NbRhCo4 [F-43m, cubic] by r²SCAN (remark: doubtful) -> bulk modulus 223 GPa
Rb2La2SSe3 [P3m1, trigonal] by PBEsol -> bulk modulus 36 GPa
Mg3PCl3 [Pm, monoclinic] by HSE06 -> bulk modulus 21 GPa
Mg4RhAu [P4/mmm] by PET-OMAD-S (machine-learned potential) -> bulk modulus 66 GPa
CsRbS [F-43m] by HSE06 -> bulk modulus 17 GPa
Zr2AgIn [Pmmm, orthorhombic] by PBEsol -> bulk modulus 111 GPa
Y3InO [Pm-3m, cubic] by PBEsol -> bulk modulus 90 GPa
Sn5S2Se2Te [R3m, rhombohedral] by PBEsol -> bulk modulus 55 GPa
Si3GeSn2 [I-4m2] by LDA -> bulk modulus 69 GPa
In4GaSb5 [I-4] by PET-OMat-S (machine-learned potential) -> bulk modulus 38 GPa
BaCaF2Br2 [P4mm, tetragonal] by PET-MAD-S 1.6 (machine-learned potential) -> bulk modulus 38 GPa
GaAl2PAs2 [Immm, orthorhombic] by GFN1-xTB (tight binding) -> bulk modulus 83 GPa
MgLuZn [P-62m, hexagonal] by HSE06 -> bulk modulus 56 GPa
CaMg3Se4 [Cm, monoclinic] by PBEsol -> bulk modulus 39 GPa
Zr2PtPdAl2 [P-6m2, hexagonal] by PET-OMAD-S (machine-learned potential) -> bulk modulus 135 GPa
TaNb3TiN5 [P3m1, trigonal] by PET-OMat-S (machine-learned potential) -> bulk modulus 305 GPa